DFT results

1. LaAsS3 (No. 33): r2SCAN electron Fröhlich coupling constant 2.28, electron polaron binding energy 73 meV, electron polaron effective mass 3.3 m₀, hole polaron coupling constant (Froehlich alpha) 1.08, stabilisation energy of the hole polaron 34 meV, hole polaron effective mass 0.57 m₀
2. CaGe(PO4)2 (C2/c): r2SCAN average linear coefficient of thermal expansion (CTE) at 100 K 5.0 ppm/°C, average linear coefficient of thermal expansion (CTE) at 200 K 8.4 ppm/°C, average linear coefficient of thermal expansion (CTE) at 300 K 10.0 ppm/°C, average linear coefficient of thermal expansion (CTE) at 400 K 10.8 ppm/°C, average linear coefficient of thermal expansion (CTE) at 500 K 11.3 ppm/°C, average linear coefficient of thermal expansion (CTE) at 700 K 11.8 ppm/°C
3. Zr5Sn3Si (No. 193): r2SCAN vibrational free energy at 50 K 31 meV/atom, vibrational free energy at 100 K 27 meV/atom, vibrational free energy at 200 K 8 meV/atom, vibrational free energy at 298 K -22 meV/atom, vibrational free energy at 600 K -156 meV/atom, vibrational free energy at 1000 K -393 meV/atom
4. V3MoO6 (R3): r2SCAN+U total magnetic moment per atom 0.00 μB per atom
5. Sr2Mn2SnO8 (C2/m): r2SCAN+U strontium phonon band centre 153 cm⁻¹, manganese phonon band centre 329 cm⁻¹, tin phonon band centre 208 cm⁻¹, oxygen phonon band centre 442 cm⁻¹
6. Mg2NiH4 (No. 15): r2SCAN (remark: without LO-TO splitting) top zone-centre optical mode 1816 cm⁻¹
7. AgCuIn2Te2Se2 (No. 5), at 300 K: r2SCAN+rVV10 cutoff frequency for 50% of the phonon heat transport in 100 nm grains 31 cm⁻¹, cutoff frequency for 90% of the phonon heat transport in 100 nm grains 84 cm⁻¹
8. RhAsSe (No. 198): HSE06 with spin–orbit coupling intrinsic carrier concentration n_i at T = 900 K 3.9e+16 per cm³
9. CaNi4As3 (No. 123): r2SCAN free-carrier plasma frequency 4.5 eV, root-mean-square Fermi velocity 0.41 ×10⁶ m/s, ħω_ln 12 meV, root-mean-square phonon energy ħω_2 weighted by electron–phonon coupling 16 meV, EPC constant λ × second moment of the phonon energy ⟨ω²⟩ 140 meV², phonon energy at 50% of the integrated e-ph coupling strength λ 11 meV
10. Ba3Fe3Se7 (No. 186): r2SCAN+rVV10 ΔH_f -1.35 eV atom⁻¹
11. Zn4MnSe5 (No. 8): HSE06 clamped-ion dielectric permittivity ε(∞) 5.90, RI 2.43, Δn 0.006, electronic zero-frequency reflectivity R(0) 0.174, optical polarizability 34.3 Å³ per formula unit
12. ZrS (No. 129), zirconium 3d core state, reference: zirconium, in space group 194: r2SCAN XPS binding energy referenced to E_F 179.61 eV, core-electron binding energy shift (ΔCEBE) 0.81 eV, ΔBE (initial-state contribution) 0.99 eV, core-hole screening contribution to the binding energy shift -0.18 eV